First-principles data

The adsorbed product of the step O-AlMe(OiPr)* + O3 → O-AlMe(OCMe2-OOOH)* (earlier: AlMe2(OiPr) monomer binds at O-H and loses Me as CH4) on hydroxylated α-Al₂O₃(0001) slab carrying 15.3 bridging OH groups per square nanometer of surface (surface coverage 0.73 nm⁻²) was studied in r2SCAN on r2SCAN+rVV10 geometries (remark: the product may have lower forms), where its ΔE_vac relative to the adsorbate-free surface equals 0.98 eV.
Reacted NH3 (split into CH5N (with CH3 from the slab, with no bond to the surface) and H (on O)) on α-cristobalite SiO2(101) with 4.9 OCH3 per nm² (coverage 0.61 per nm²) was studied in r2SCAN on r2SCAN+rVV10 geometries (remark: other products may be lower), where its ΔE_vac relative to the adsorbate-free surface equals -0.15 eV.
Adsorbed atomic O on Cl-terminated Si₀.₅Ge₀.₅(100)-(2×1) (one Cl per dimer atom) (surface coverage 0.82 nm⁻²) was studied in r2SCAN on r2SCAN+rVV10 geometries (remark: one random arrangement of the alloy; a bond of the surface opens), where its ΔE_vac relative to the adsorbate-free surface equals 0.00 eV.
Within r2SCAN on r2SCAN+rVV10 geometries, the adsorbed product of the step O-H* + AlMe2Cl → O-AlMeCl* + CH4 on hydroxylated monoclinic HfO2(001), with 7.6 bridging OH per nm² (coverage 0.95 per nm²) (remark: the product may have lower forms) is found to have a ΔE_vac relative to the adsorbate-free surface of 0.40 eV.
Within r2SCAN on r2SCAN+rVV10 geometries, intact adsorbed SiH(NMe2)3 on GaAs(110) (clean surface) (surface coverage 0.74 nm⁻²) is found to have a ΔE_vac relative to the adsorbate-free surface of -0.97 eV.